At the r²SCAN level, a hafnium-on-yttrium substitution (Hf_{Y}) (8-fold site) in O7 Ta1 Y3 [Cmcm, #63] (on 1 of 12 sublattice sites) (remark: doubtful) shows a substitution energy of 2.7 eV. At the r²SCAN level, Ni3 Ti5(110) [P4/mmm, #123] (d_slab = 8.4 Å) shows a surface energy γ of 1.9 J/m^2. At the GGA-PBEsol level, C3 Hf2 Mo2(001) [C2/m, #12] (d_slab = 15.6 Å) shows a surface energy γ of 2.6 J/m^2. At the HSE level, the (100) surface of Sr2Ni3 [Immm] (6.3 Å film) shows an electron work function of 2.6 eV.